First-principles data

According to DFT (r2SCAN), TmVO4 (space group I41/amd) has a mass per unit volume of 6.15 g cm⁻³ and a formation energy with respect to competing phases of -151 meV/atom.
According to DFT (r2SCAN), WFeP (space group Pnma) has a mass per unit volume of 12.61 g cm⁻³, a formation energy with respect to competing phases of 25 meV/atom, an E_coh per atom of 5.62 eV/atom and a DOS(EF) of 0.59 per eV per atom.
At the r2SCAN+rVV10 level, Ba2ScAgSi2 (space group P-4m2) shows a mass per unit volume of 4.91 g cm⁻³, a formation energy with respect to competing phases of 46 meV/atom, an E_coh per atom of 4.11 eV/atom and a DOS(EF) of 0.09 per eV per atom.
According to DFT (r2SCAN), CaSc2O4 (space group Fd-3m) has a mass per unit volume of 3.46 g cm⁻³, a formation energy with respect to competing phases of 25 meV/atom and an E_coh per atom of 6.74 eV/atom. As measured, CaSc2O4 (Pnma) has a density of 3.89 g/cm³.
At the DFT (r2SCAN) level, RbNi2As2 (space group I4/mmm) shows a mass per unit volume of 5.46 g cm⁻³, an E_coh per atom of 3.60 eV/atom and a DOS(EF) of 0.50 per eV per atom.
At the r2SCAN+U level, Sr2FeSnO6 (space group P4/mmm) shows a mass per unit volume of 5.94 g cm⁻³, a formation energy with respect to competing phases of 41 meV/atom and a DOS(EF) of 0.06 per eV per atom.
According to DFT (r2SCAN), In(OH)3 (space group R3c) has a mass per unit volume of 4.24 g cm⁻³, a formation energy with respect to competing phases of 43 meV/atom and an E_coh per atom of 3.89 eV/atom. Experimentally, In(OH)3 (Im-3) has a density of 4.4 g/cm³.
According to DFT (r2SCAN), MgRu2Sb (space group Fm-3m) has a mass per unit volume of 9.46 g cm⁻³, a formation energy with respect to competing phases of 39 meV/atom, an E_coh per atom of 4.44 eV/atom and a DOS(EF) of 0.35 per eV per atom.
According to DFT-PBEsol, CaThSc2Si2 (space group P4/nmm) has a mass per unit volume of 4.95 g cm⁻³ and a DOS(EF) of 0.82 per eV per atom.
At the DFT (r2SCAN) level, cubic Laves phase SrPd2 (space group Fd-3m) shows a mass per unit volume of 8.23 g cm⁻³, a formation energy with respect to competing phases of -63 meV/atom, an E_coh per atom of 3.99 eV/atom and a DOS(EF) of 0.32 per eV per atom. Measurements on SrPd2 (Fd-3m) find a density of 8.474 g/cm³ (Cu2Mg type (C15)).
According to DFT (r2SCAN), ScPd3 (space group P6_3/mmc) has a mass per unit volume of 9.56 g cm⁻³, an E_coh per atom of 4.92 eV/atom and a DOS(EF) of 0.286 per eV per atom.
At the r2SCAN+rVV10 level, RbYTe2 (space group P6_3/mmc) shows a mass per unit volume of 4.83 g cm⁻³, a formation energy with respect to competing phases of -138 meV/atom and an E_coh per atom of 4.19 eV/atom.
At the r2SCAN+rVV10 level, PtPo2 (space group P-3m1) shows a mass per unit volume of 12.28 g cm⁻³, a formation energy with respect to competing phases of -55 meV/atom, an E_coh per atom of 3.96 eV/atom and a DOS(EF) of 0.43 per eV per atom.
According to DFT-PBE, CeRuB2 (space group Pnma) has a mass per unit volume of 8.47 g cm⁻³, a formation energy with respect to competing phases of -37 meV/atom, an E_coh per atom of 6.48 eV/atom and a DOS(EF) of 0.25 per eV per atom.
At the DFT (r2SCAN) level, Cs2SiSe3 (space group C2/m) shows a mass per unit volume of 3.88 g cm⁻³, a formation energy with respect to competing phases of -33 meV/atom and an E_coh per atom of 3.46 eV/atom.
At the DFT (r2SCAN) level, Sc2Ir2B8H (space group Pm) (spin-paired calculation) shows a mass per unit volume of 7.94 g cm⁻³, an E_coh per atom of 6.16 eV/atom and a DOS(EF) of 0.155 per eV per atom.
According to DFT (r2SCAN), YAgSe2 (space group P212121) has a mass per unit volume of 5.91 g cm⁻³, a formation energy with respect to competing phases of 10 meV/atom and an E_coh per atom of 4.44 eV/atom. When YAgSe2 (P212121) is measured, the density is 5.79 g/cm³ (orthorhombic, AgErSe2 type, X-ray density).
At the r2SCAN+rVV10 level, Li2SnS3 (space group Imm2) shows a mass per unit volume of 2.91 g cm⁻³, a formation energy with respect to competing phases of 26 meV/atom and an E_coh per atom of 3.70 eV/atom. In the lab, Li2SnS3 (monoclinic, C2/c) shows a density of 3.507 g/cm³ (X-ray density).
According to r2SCAN+U, TlCrVO7 (space group P1) has a mass per unit volume of 4.36 g cm⁻³ and a formation energy with respect to competing phases of 30 meV/atom.
According to DFT (r2SCAN), Y4MgNi4 (space group Immm) has a mass per unit volume of 5.51 g cm⁻³, a formation energy with respect to competing phases of -2 meV/atom, an E_coh per atom of 4.44 eV/atom and a DOS(EF) of 0.61 per eV per atom.
According to DFT (r2SCAN), LiSr3NbO6 (space group R-3c) has a mass per unit volume of 4.92 g cm⁻³, a formation energy with respect to competing phases of -13 meV/atom and an E_coh per atom of 5.78 eV/atom.
At the r2SCAN+rVV10 level, Ba2ThP2 (space group P-3m1) shows a mass per unit volume of 5.21 g cm⁻³, a formation energy with respect to competing phases of 59 meV/atom, an E_coh per atom of 4.85 eV/atom and a DOS(EF) of 0.57 per eV per atom.
At the r2SCAN+rVV10 level, Li2SnSe3 (space group Cc) shows a mass per unit volume of 4.05 g cm⁻³, a formation energy with respect to competing phases of -7 meV/atom and an E_coh per atom of 3.42 eV/atom. Measurements on Li2SnSe3 (monoclinic) find a density of 4.078 g/cm³ (single crystal, calculated from X-ray cell).
According to DFT (r2SCAN), tetragonal BaO2 (space group I4/mmm) has a mass per unit volume of 5.65 g cm⁻³ and an E_coh per atom of 4.66 eV/atom. When it is measured, the density is 5.43 g/cm³ (tetragonal).